DFT results

non-crystalline GeSe, reaction Ge-Se + CH3OH → Ge-OCH3 + H-Se of one molecule with one Ge-Se bond, at one 2.58 Å bond picked as typical, with the attacked Ge bonded to 2 Se and 1 Ge, and the leaving Se to 3 Ge at angles of 92° and 93° to the bond / r2SCAN+rVV10 (remark: a learned potential made the glass; includes a lasting rearrangement of the glass) / zero-point vibrational energy correction for the pre-reactive complex with respect to the separated molecule and glass: 0.06 eV